formula & case & functional & remark & absolute value of C_Q(¹⁷O), averaged over the 6 sites with 1 In + 2 Zn coordination [MHz] \\
\hline
amorphous phase of InGaZnO4 (270 K/ps quench) & hydroxyl's O at interstitial H (charge +1) & r2SCAN & such values missed their lab check; a learned potential made the glass; some sites include a lasting rearrangement of the glass & 5.44 \\